Calculated properties

Calculations on CHCHO* + O* → CHCO* + OH* on Rh(211) with rev-vdW-DF2 (remark: not checked against measurements) yield a reaction energy for separately adsorbed reactants and products of -0.74 eV.
With r2SCAN+rVV10, we obtain for the reaction C2H5* → H* + C2H4(g) (β-hydride elimination; the group's β H atom goes to a surface Ge atom that is two bonds from its site) at the two atoms of one dimer (Ge-C2H5 and Ge-H) on otherwise bare Si(001)-2×1 with a single-atomic-layer Ge termination (surface supercell of 2.36 nm²) (remark: not checked against measurements; a spin crossing wasn't calculated; a state with two lone dangling bonds may have a lower, spin-polarized form; its electronic state is in doubt) an overall kinetic barrier for reaction and desorption (largest cumulative climb between any state and a later one) of 1.94 eV.
With r2SCAN+rVV10, we obtain for the reaction Al-O + H2 → Al-H + H-O of one molecule with one Al-O bond in amorphous Al2O3 (at one 1.78 Å bond picked as typical, with the attacked Al bonded to 5 O, and the leaving O to 3 Al at angles of 129° and 136° to the bond, before the molecule comes) (remark: a learned potential made the glass) a net atomic charge on the attacked Al (Bader) of 2.51 e and a net atomic charge of the leaving O from Bader analysis of -1.66 e.
Calculations on a Fe substitutional on Hf in monoclinic HfO2 (P2_1/c) (M_tot = 5 μ_B at q = +1, M_tot = 4 μ_B at q = 0) with HISS (remark: the spin is unsure; a lower electronic state was found; such values missed their lab check) yield a PL FWHM (0 K, electron capture, initial charge +1) of 0.55 eV.
Calculations on the gas-phase reaction Ni(dmamp)2 → Ni(dmamp) + dmamp (dmamp: 1-dimethylamino-2-methyl-2-propoxo) with a collision-limit estimate on ωB97M-V//PBE0-D3(BJ) (remark: not checked against measurements; a ground state's spin is unsure) yield a maximum possible log10 k∞ at 200 °C, k∞ in s⁻¹ of -25.8, a maximum possible log10 k∞ at 300 °C, k∞ in s⁻¹ of -17.3 and a maximum possible log10 k∞ at 400 °C, k∞ in s⁻¹ of -11.3.
Calculations on the gas-phase dissociation MoF2Cl → MoFCl + F with CCSD(T)//ωB97X-D3(BJ) (remark: not checked against measurements) yield a bond dissociation energy at 0 K of 5.32 eV.
With ωB97M-V/C-PCM//B3LYP-D4, we obtain for the aqueous cleavage of the Si-O bond of Si(CH=CH2)(OH)2-OSiH3 (a cluster model of a low-k film or a silane's monolayer) by water (microsolvated by 3 additional waters, in pure water, associative channel) (remark: this method missed its lab check; the change with temperature is unreliable) a log₁₀(k_TST/s⁻¹) per bond (pure H₂O, 80 °C) of -4.2 and a log₁₀(k_TST/s⁻¹) per bond (pure H₂O, 160 °C) of -2.9.
With r2SCAN on r2SCAN+rVV10 geometries, we obtain for an F atom (bonded to Si of the surface) of reacted F2 (split into F (on Si) and FHO (with OH from the slab, with no bond to the surface)) on a-SiO2 functionalized with OH at 4.1 groups/nm² (coverage = 0.69/nm2) (remark: one small patch, and a learned potential made the glass; the surface is metastable, as it has a lower form; other products may be lower) a ground-state partial charge on F from Bader analysis of -0.83 e, a Bader charge of F with the core hole (hole charge included) of 0.01 e and an adsorbate Bader electron gain in the core-hole state (overstates charge transfer) of 0.21.
With r2SCAN-D4//ωB97X-D3(BJ), we obtain for the gas-phase DEA reaction MoF3Cl2 + e⁻ → MoF2Cl2⁻ + F (remark: not checked against measurements) a thermochemical onset at 0 K of 1.65 eV.
Calculations on CH2OH(ads) → CH2(ads) + OH(ads) on Pt(111) with RPBE//rev-vdW-DF2 yield an ETS − EIS, with the adsorbed reactant as initial state of 1.51 eV.
Calculations on an isolated neutral Ar–Re atom pair (lowest-lying state found, unrestricted orbitals) with scalar-relativistic r2SCAN yield a ⟨S**2⟩ at r = 3.5 Å of 8.79.
With rev-vdW-DF2 on r2SCAN+rVV10 geometries, we obtain for the reaction P=O + H2O → P(OH)-OH of one molecule with one P=O bond in phosphosilicate glass (PSG) with P:Si = 1:8 (Si32P4O74 model) (at one 1.45 Å bond chosen for a low-energy saddle point, where the P under attack has 4 O neighbours and the O of the double bond has 1 P) (remark: barely checked against measurements; the glass is a bond-switching model; probably about 0.2 eV too low, to judge by coupled cluster on molecules) a transition state energy ETS (referenced to the free gas and pristine glass) of 0.74 eV and an E_act with respect to the molecule's most favorable state next to the bond of 1.12 eV.
With PBE0-D3(BJ)//ωB97X-D3(BJ), we obtain for gaseous WF5(OEt) (name: ethoxopentafluorotungsten) (remark: not checked against measurements) a vertical ionisation energy (VIE) of 12.02 eV, an electron affinity (vertical) of 1.79 eV, an adiabatic electron affinity (EA_a) of 2.28 eV and a vertical photodetachment energy of the anion of 2.92 eV.
With HSE06 on r2SCAN geometries, we obtain for an O atom (bonded to 2 In and 1 Zn; 3.59 Å from the defect) at an O vacancy holding one H (charge +1; as H on metal; the missing O was bonded to 2 Ga and 1 Zn; nearest metals Ga at 1.8 Å, Ga at 2.1 Å, Zn at 2.7 Å, In at 3.6 Å and In at 3.9 Å) in low-density amorphous structure of InGaZnO4 at 5.24 grams per cubic centimetre (remark: such values missed their lab check; a learned potential made the glass) a NQCC C_Q for ¹⁷O of 3.89 MHz.
Calculations on gaseous Al(NHSi(OSiH3)3)(CH3)2 with ωB97X-D3(BJ) yield a μ of 1.45 D.
Calculations on the reaction Ru(acac)* → Ru* + acac* on Ru(10-15) (acac: acetylacetonate) with r2SCAN+rVV10//rev-vdW-DF2 (remark: this method puts whole depositions too far uphill) yield a reaction energy for separately adsorbed reactants and products of -0.06 eV.